Crystal & Symmetry & Functional & Bulk elastic modulus [GPa] \\
\hline
NbMoB & Cmcm, #63 & DFT (PBEsol) & 276 \\
CaAg$_{24}$Mg$_7$F$_{48}$ & P-1, #2 & r2SCAN meta-GGA & 59 \\
Mg$_3$MoO$_6$ & R3, #146 & r²SCAN+U & 151 \\
GdCu6O8I & Fm-3m & r²SCAN+U & 149 \\
Er$_3$CuAl$_3$Ge$_2$ & P-62m, #189 & DFT (PBEsol) & 94 \\
Zr$_4$AlC$_2$ & Cmcm, #63 & DFT (PBEsol) & 154 \\
SrTi$_7$Co$_{16}$Ge$_8$ & Fm-3m, #225 & r2SCAN meta-GGA & 178 \\
Sm$_2$MnTiO$_6$ & P2$_1$/c, #14 & r²SCAN+U & 173 \\
LiMnVO$_4$ & Cmcm, #63 & r2SCAN meta-GGA & 101 \\
Sc$_4$Sb$_3$Te & Cmmm, #65 & r²SCAN+rVV10 & 72 \\
Tl2PbZrSe4 & C2/c & r2SCAN meta-GGA & 40 \\
Cr$_3$AlB$_4$ & Pmmm, #47 & r2SCAN meta-GGA & 223 \\
Pb5Zr4TiO15 & Cm & r2SCAN meta-GGA & 125 \\
Zr5Ti7O24 & Pc & r2SCAN meta-GGA & 177 \\
Mg$_5$NbRh$_6$ & P-3m1, #164 & r2SCAN meta-GGA & 143 \\
Ca$_8$La$_8$Mn$_7$Fe$_8$NbO$_{48}$ & P1, #1 & r²SCAN+U & 181 \\
YMnSi & Pnma & r2SCAN meta-GGA & 84 \\
Ti4GeSi7 & I212121 & r2SCAN meta-GGA & 146 \\
B20 PtAl & P2$_1$3, #198 & DFT-LDA & 214 \\
BaGe7N10 & Pc & r²SCAN+rVV10 & 127 \\
K$_2$S$_3$ & Cmc2$_1$, #36 & r²SCAN+rVV10 & 22 \\
Sc$_3$P$_2$ & Pnma, #62 & r²SCAN+rVV10 & 102 \\
Rb2SeCl4 & I4/mmm & r2SCAN meta-GGA & 12 \\
ordered Hg$_{0.5}$Cd$_{0.5}$O & C2/m, #12 & r2SCAN meta-GGA & 57 \\